{"compound": "monoclinic NbVO5", "space_group": "#5", "system": "neutral vanadium-on-niobium antisite defect, 28-atom cell, from the pure elements", "method": "MS0", "formation energy [eV]": 2.2}
{"compound": "Ca2RhAgN", "space_group": "P4/mmm", "system": "neutral Ag vacancy, 30-atom cell, from the pure elements", "method": "PET-OMAD-S (machine-learned potential)", "formation energy [eV]": 0.4}